VMoN₂ (space group P3̄m1, No. 164), (0001)-plane biaxial strain: -1.5% by DFT-PBEsol → density of states N(E) averaged over approximately E_F ± 0.2 eV 0.447 states/eV per atom, mean Fermi speed 5.237 10⁵ m/s, E_strained − E_unstrained 9.728 meV/atom, direction-averaged in-plane stress σ_ip (positive for tension) -11.80 GPa
CoNiB₂ (space group P2₁/m, No. 11), [001] axis strained uniaxially by -2.4% by revPBE (remark: doubtful: the average over energy may be far from the value at the Fermi level itself, and can even change the other way) → density of states N(E) averaged over approximately E_F ± 0.2 eV 0.454 states/eV per atom
EuSrVO₄ (space group I4mm, No. 107), +2% axial strain along [100] at fixed cross-section by DFT-PBEsol (remark: doubtful) → density of states N(E) averaged over approximately E_F ± 0.2 eV 0.806 states/eV per atom, spin polarization near E_F 92.20 %
TiSSe, sheet by DFT-PBE → density of states N(E) averaged over approximately E_F ± 0.2 eV 0.234 states/eV per atom
YHg (space group Pm3̄m, No. 221) by DFT-PBEsol → density of states N(E) averaged over approximately E_F ± 0.2 eV 1.077 states/eV per atom, mean Fermi speed 3.508 10⁵ m/s, G_Hill 27.70 GPa, isotropic Young's modulus in the Voigt–Reuss–Hill (VRH) scheme 73.88 GPa, C11 96.01 GPa, C12 62.95 GPa
Ga₂AlSb₃ (space group C2/m, No. 12), under biaxial strain of +2% in the (001) plane, other dimensions fixed by r²SCAN+D4 → density of states N(E) averaged over approximately E_F ± 0.2 eV 0.338 states/eV per atom
AlB2-type calcium disilicide by DFT-PBE → density of states N(E) averaged over approximately E_F ± 0.2 eV 0.515 states/eV per atom, mean Fermi speed 6.583 10⁵ m/s
Heusler TaRu₂Al (space group Fm3̄m, No. 225) by DFT-PBEsol → density of states N(E) averaged over approximately E_F ± 0.2 eV 0.035 states/eV per atom, G_Hill 142.2 GPa, isotropic Young's modulus in the Voigt–Reuss–Hill (VRH) scheme 361.2 GPa, C11 460.7 GPa, C12 162.2 GPa, C44 137.7 GPa